Within r2SCAN + SOC, hole transport in Ba2Cu2ThS5 in C2/m, monoclinic (remark: The undoped crystal's own electrons and holes change the coefficient by 10 μV/K or more up to 10¹⁸ per cm³ at 900 K, and the second set's often at heavier doping and lower temperature too. Those values hang on the gap, and on giving electrons and holes the same relaxation time. r2SCAN usually makes a gap too narrow. HSE06 gives these bands a gap of 1.72 eV) is found to have a Seebeck coefficient at 900 K (doping 1e+18 per cm³) of 580 μV/K, a Seebeck coefficient at 900 K (doping 1e+19 per cm³) of 548 μV/K, a Seebeck coefficient at 900 K (doping 1e+20 per cm³) of 354 μV/K and a Seebeck coefficient at 900 K (doping 1e+21 per cm³) of 168 μV/K.
Within HSE06 + SOC, electrons as charge carriers in InGa7Sb8 in F-43m, cubic is found to have a Seebeck coefficient at 900 K (doping 1e+18 per cm³) of -279 μV/K, a Seebeck coefficient at 900 K (doping 1e+19 per cm³) of -244 μV/K and a Seebeck coefficient at 900 K (doping 1e+20 per cm³) of -171 μV/K.
Holes in Al2Se2S in Imm2 was studied in r2SCAN + SOC, where its Seebeck coefficient at 900 K (doping 1e+18 per cm³) equals 724 μV/K, its Seebeck coefficient at 900 K (doping 1e+19 per cm³) equals 525 μV/K, its Seebeck coefficient at 900 K (doping 1e+20 per cm³) equals 328 μV/K and its Seebeck coefficient at 900 K (doping 1e+21 per cm³) equals 139 μV/K.
Within r2SCAN + SOC, electrons in C2H3CuN4S in P21/c (remark: The electrons are so heavy that they may hop rather than move in bands, which the calculation assumes) is found to have a Seebeck coefficient at 900 K (doping 1e+18 per cm³) of -826 μV/K, a Seebeck coefficient at 900 K (doping 1e+19 per cm³) of -628 μV/K, a Seebeck coefficient at 900 K (doping 1e+20 per cm³) of -429 μV/K and a Seebeck coefficient at 900 K (doping 1e+21 per cm³) of -228 μV/K.
Electrons as charge carriers in HgCdS2 in Pna21, orthorhombic was studied in r2SCAN + SOC (remark: The undoped crystal's own electrons and holes change the coefficient by 10 μV/K or more up to 10¹⁸ per cm³ at 900 K, and the second set's often at heavier doping and lower temperature too. Those values hang on the gap, and on giving electrons and holes the same relaxation time. r2SCAN usually makes a gap too narrow. HSE06 gives these bands a gap of 1.33 eV), where its Seebeck coefficient at 900 K (doping 1e+18 per cm³) equals -332 μV/K, its Seebeck coefficient at 900 K (doping 1e+19 per cm³) equals -174 μV/K and its Seebeck coefficient at 900 K (doping 1e+20 per cm³) equals -64 μV/K.
Within r2SCAN + SOC, electrons as charge carriers in claudetite II (arsenic trioxide) is found to have a Seebeck coefficient at 900 K (doping 1e+18 per cm³) of -741 μV/K, a Seebeck coefficient at 900 K (doping 1e+19 per cm³) of -543 μV/K, a Seebeck coefficient at 900 K (doping 1e+20 per cm³) of -346 μV/K and a Seebeck coefficient at 900 K (doping 1e+21 per cm³) of -162 μV/K.
Within HSE06 + SOC, electrons as charge carriers in BaMg3TiN4 in Cm, monoclinic is found to have a Seebeck coefficient at 900 K (doping 1e+18 per cm³) of -774 μV/K, a Seebeck coefficient at 900 K (doping 1e+19 per cm³) of -576 μV/K, a Seebeck coefficient at 900 K (doping 1e+20 per cm³) of -379 μV/K and a Seebeck coefficient at 900 K (doping 1e+21 per cm³) of -190 μV/K.
Holes in tetragonal YOF in P4/nmm was studied in HSE06 + SOC, where its Seebeck coefficient at 900 K (doping 1e+18 per cm³) equals 867 μV/K, its Seebeck coefficient at 900 K (doping 1e+19 per cm³) equals 669 μV/K, its Seebeck coefficient at 900 K (doping 1e+20 per cm³) equals 470 μV/K and its Seebeck coefficient at 900 K (doping 1e+21 per cm³) equals 272 μV/K.
Within r2SCAN + SOC, hole transport in MgSiAsP in Cc, monoclinic is found to have a Seebeck coefficient at 900 K (doping 1e+18 per cm³) of 730 μV/K, a Seebeck coefficient at 900 K (doping 1e+19 per cm³) of 532 μV/K, a Seebeck coefficient at 900 K (doping 1e+20 per cm³) of 342 μV/K and a Seebeck coefficient at 900 K (doping 1e+21 per cm³) of 169 μV/K.
Hole transport in HfTiO4 (hafnium titanate) in I-4m2, tetragonal was studied in r2SCAN + SOC, where its Seebeck coefficient at 900 K (doping 1e+18 per cm³) equals 832 μV/K, its Seebeck coefficient at 900 K (doping 1e+19 per cm³) equals 634 μV/K, its Seebeck coefficient at 900 K (doping 1e+20 per cm³) equals 436 μV/K and its Seebeck coefficient at 900 K (doping 1e+21 per cm³) equals 245 μV/K.
Hole transport in K3SbSe4 (potassium tetraselenoantimonate) in R3c, rhombohedral was studied in r2SCAN + SOC, where its Seebeck coefficient at 900 K (doping 1e+18 per cm³) equals 741 μV/K, its Seebeck coefficient at 900 K (doping 1e+19 per cm³) equals 543 μV/K, its Seebeck coefficient at 900 K (doping 1e+20 per cm³) equals 346 μV/K and its Seebeck coefficient at 900 K (doping 1e+21 per cm³) equals 159 μV/K.
Within r2SCAN + SOC, electrons as charge carriers in In2SeS in P3m1, trigonal (remark: The undoped crystal's own electrons and holes change the coefficient by 10 μV/K or more up to 10¹⁸ per cm³ at 900 K, and the second set's often at heavier doping and lower temperature too. Those values hang on the gap, and on giving electrons and holes the same relaxation time. r2SCAN usually makes a gap too narrow. HSE06 gives these bands a gap of 1.04 eV) is found to have a Seebeck coefficient at 900 K (doping 1e+18 per cm³) of -454 μV/K, a Seebeck coefficient at 900 K (doping 1e+19 per cm³) of -320 μV/K and a Seebeck coefficient at 900 K (doping 1e+20 per cm³) of -185 μV/K.
Hole transport in MgNb4O10 in P1, triclinic was studied in HSE06 + SOC, where its Seebeck coefficient at 900 K (doping 1e+18 per cm³) equals 486 μV/K, its Seebeck coefficient at 900 K (doping 1e+19 per cm³) equals 581 μV/K, its Seebeck coefficient at 900 K (doping 1e+20 per cm³) equals 386 μV/K and its Seebeck coefficient at 900 K (doping 1e+21 per cm³) equals 185 μV/K.
Electrons as charge carriers in BiInF6 in R-3, rhombohedral was studied in HSE06 + SOC, where its Seebeck coefficient at 900 K (doping 1e+18 per cm³) equals -761 μV/K, its Seebeck coefficient at 900 K (doping 1e+19 per cm³) equals -562 μV/K, its Seebeck coefficient at 900 K (doping 1e+20 per cm³) equals -365 μV/K and its Seebeck coefficient at 900 K (doping 1e+21 per cm³) equals -171 μV/K.
Within HSE06 + SOC, holes in Ba3SeS2 in Immm is found to have a Seebeck coefficient at 900 K (doping 1e+18 per cm³) of 767 μV/K, a Seebeck coefficient at 900 K (doping 1e+19 per cm³) of 569 μV/K, a Seebeck coefficient at 900 K (doping 1e+20 per cm³) of 372 μV/K and a Seebeck coefficient at 900 K (doping 1e+21 per cm³) of 185 μV/K.
Within HSE06 + SOC, holes in CaZnTi2O6 in C2/c is found to have a Seebeck coefficient at 900 K (doping 1e+18 per cm³) of 812 μV/K, a Seebeck coefficient at 900 K (doping 1e+19 per cm³) of 613 μV/K, a Seebeck coefficient at 900 K (doping 1e+20 per cm³) of 416 μV/K and a Seebeck coefficient at 900 K (doping 1e+21 per cm³) of 224 μV/K.